Mn2Co2PtSb2 [#115] by r2SCAN meta-GGA => mass density 9.68 g/cc, energy of cohesion 4.07 eV per atom, electronic density of states at the Fermi level N(EF) 0.36 per eV per atom
magnesium silicon arsenide [#33] by a search for surface states (r2SCAN) (remark: may differ on a face or cut of like energy) => calculated energy range of the band gap covered by surface states 0.28 eV, calculated in-gap extent of occupied surface states above the bulk VBM 0.00 eV, calculated energy depth to which empty surface states extend into the bandgap 0.28 eV
PaPt3 [#221] by r2SCAN meta-GGA (remark: the magnetic order is undecided) => maximum local magnetic moment 0.70 Bohr magnetons, spontaneous magnetization 0.16 T, absolute spin polarisation at the Fermi level 96 %, energy of the lowest non-ferromagnetic order relative to the ferromagnetic state 0.0 meV per magnetic atom
Sc2RhAu2 [#139], (001) surface by r2SCAN meta-GGA (remark: on (001), O next to Sc, H to Au and Sc) => energy barrier for dissociating gaseous H2O on the surface (r²SCAN) 0.63 eV, kinetic barrier to dissociation of surface-bound H2O with the r2SCAN meta-GGA 0.87 eV, ETS(H2O dissociation, r²SCAN) 0.63 eV, EFS(H2O dissociation, adjacent fragments, r²SCAN) -0.41 eV
Pd6Au3H [#59], (021) surface by r2SCAN meta-GGA => work function φ 5.23 eV
Ni13Pd2 [#2] by r2SCAN meta-GGA => E_form 0.10 eV per atom
BaPb7Zr7TcO24 [R3] by HSE06 hybrid DFT => calculated band gap 3.19 eV
RbTcO3 [#221] by r2SCAN+rVV10 => bulk modulus 199 GPa
BiSbS3 [#62] by HSE06+D3 => calculated band gap 1.61 eV
CrNb4V2SiO20 [#3], (010) surface by r2SCAN meta-GGA => ionization energy (IE) calculated with a semilocal XC functional 8.81 eV, electron affinity Eea calculated with a semilocal XC functional 7.17 eV
aluminum antimonate [#109] by HSE06 hybrid DFT => calculated Eg (direct) 3.52 eV, calculated Eg (with SOC) 3.52 eV
Ta3VO [#8], (100) surface by r2SCAN meta-GGA => surface formation energy 2.32 J m-2
Na2ZnF4 [#227], (100) surface by r2SCAN meta-GGA => surface formation energy 0.57 J m-2
Fr2Li11Bi3Te2 [#160] by r2SCAN+D4 => E_form -0.75 eV per atom
CsSiAsTe [#215] by HSE06 hybrid DFT => calculated Eg (direct) 2.44 eV
CsSc10Te12 [P2/m] by r2SCAN meta-GGA => total magnetic moment per atom 0.00 μB per atom
LiTa2B6 [#191] by r2SCAN meta-GGA => mass density 9.06 g/cc, energy relative to the most stable decomposition products -37 meV per atom, energy of cohesion 6.72 eV per atom, electronic density of states at the Fermi level N(EF) 0.18 per eV per atom
YMoO3 [Pnma] by r2SCANh => E_form -2.86 eV per atom
ScRh6SiAs3 [P-6m2] by r2SCAN meta-GGA => bulk modulus 208 GPa
CaMgBiI [P-3m1], gap: HSE06, wavelength: 589, thickness: 500 by r2SCAN+rVV10 => calculated Kane parameter Ep for the transition across the lowest direct bandgap 0.00 eV
TaNb [#129], (111) surface by r2SCAN meta-GGA => work function φ 4.01 eV
BaNb2O4 [#35] by r2SCAN meta-GGA => E_form -2.84 eV per atom
CuScO3 [#62] by r2SCAN meta-GGA => cell volume per atom 9.8 Å3/atom
KNa2Cu3P2 [#166], neutral Cu vacancy by r2SCAN meta-GGA => change in net spin moment caused by a single vacancy 0.71 Bohr magnetons
Ag2In7Ga3S16 [#160] by r2SCAN meta-GGA => E_form -0.68 eV per atom
tantalum hemicarbide [#166], (10-14) surface by r2SCAN meta-GGA => work function φ 4.07 eV
Al2GeSe4 [R-3m] by HSE06+D3 => calculated Eg (direct) 2.11 eV, calculated Eg (with SOC) 1.56 eV, mass density 4.44 g/cc, energy relative to the most stable decomposition products 103 meV per atom
K2BeSiS4 [C2/c] by r2SCAN meta-GGA => total magnetic moment per atom 0.00 μB per atom
Ti16Ru15Te [Fm-3m] by r2SCAN meta-GGA => calculated band gap 0.00 eV
ZrSiSb [#62], (011) surface by r2SCAN meta-GGA => surface formation energy 1.21 J m-2
SrNi2Ge2 [#139], nonmagnetic calculation by r2SCAN+rVV10 => mass density 6.63 g/cc, energy of cohesion 4.51 eV per atom, electronic density of states at the Fermi level N(EF) 0.60 per eV per atom
Mg4N2S [#62] by r2SCAN+rVV10 => bulk modulus 108 GPa